DFT results

When diamond(111), with one H on each top C atom, after replacing 9.1 H per nm² by F (lateral cell area of 0.88 nm²) is calculated with r²SCAN+rVV10, the mean Bader charge before modification of surface C bonded to 1 F of the added atoms is 0.02 e, the average Bader charge on surface C atoms with 1 added F, after surface modification is 0.55 e, the average initial length of the C–C back bonds left unbroken by the modification, for surface C atoms that bond to 1 added F is 1.532 angstrom and the mean bond distance from surface C carrying 1 added F to its back-bonded C neighbours, intact bonds, after modification is 1.533 angstrom.

When initially unpassivated molybdenum (211) surface with bromine adsorbed to an areal density of 4.1 atoms/nm² (lateral cell area of 0.97 nm²) is calculated with r²SCAN+rVV10 (remark: r2SCAN+rVV10's magnetism here may be an artefact), the mean Bader charge before modification of surface Mo bonded to 1 Br of the added atoms is -0.16 e, the average Bader charge on surface Mo atoms with 1 added Br, after surface modification is 0.11 e, the average initial length of the Mo–Mo back bonds left unbroken by the modification, for surface Mo atoms that bond to 1 added Br is 2.644 angstrom and the mean bond distance from surface Mo carrying 1 added Br to its back-bonded Mo neighbours, intact bonds, after modification is 2.674 angstrom.

We ran r²SCAN+rVV10 on initially clean In$_{0.5}$Ga$_{0.5}$As(110) after adsorption of 12.3 Cl atoms per nm² (lateral cell area of 1.46 nm²) (remark: a rebuilt layer, which a real surface needn't reach; the alloy is an ordered stand-in) and found that its average Bader atomic charge before the modification, for lifted surface Ga bonded to 4 of the added Cl is 0.67 e and its final mean Bader charge on lifted surface Ga with 4 bonds to added Cl is 1.65 e.

When initially unpassivated ruthenium (10$\bar{1}$0) surface with bromine adsorbed to an areal density of 1.1 atoms/nm² (lateral cell area of 0.92 nm²) is calculated with r²SCAN+rVV10 (remark: r2SCAN+rVV10's magnetism here may be an artefact), the mean Bader charge before modification of surface Ru bonded to 1 Br of the added atoms is -0.04 e, the average Bader charge on surface Ru atoms with 1 added Br, after surface modification is 0.09 e, the average initial length of the Ru–Ru back bonds left unbroken by the modification, for surface Ru atoms that bond to 1 added Br is 2.627 angstrom and the mean bond distance from surface Ru carrying 1 added Br to its back-bonded Ru neighbours, intact bonds, after modification is 2.646 angstrom.

We ran r²SCAN+rVV10 on NH$_2$/H-terminated GaN(10$\bar{1}$0) (NH$_2$ on every top Ga, H on every top N) with 8.1 HCl nm⁻² adsorbed (lateral cell area of 0.99 nm²) and found that its mean Bader charge before modification of surface Ga bonded to 1 Cl of the added atoms is 1.69 e, its average Bader charge on surface Ga atoms with 1 added Cl, after surface modification is 1.67 e, its pre-modification average Ga–N back-bond distance (bonds that remain unbroken) at surface Ga sites that bind 1 added Cl is 1.954 angstrom and its average backbond length to N after the modification for surface Ga bound to 1 of the added Cl (intact backbonds only) is 1.932 angstrom.

When initially bare hexagonal La2O3(0001), after replacing 7.5 O per nm² by 2 Cl each (1.20 nm² cell) is calculated with r²SCAN+rVV10 (remark: a rebuilt layer, which a real surface needn't reach), the average Bader atomic charge before the modification, for lifted surface La bonded to 4 of the added Cl is 2.09 e, the final mean Bader charge on lifted surface La with 4 bonds to added Cl is 2.11 e, the mean intact La–O back-bond length prior to modification for a raised surface La atom that binds 4 added Cl is 2.348 angstrom and the mean interatomic distance r(La–O) in the modified structure for intact back bonds of outward-displaced surface La coordinated by 4 added Cl is 2.438 angstrom.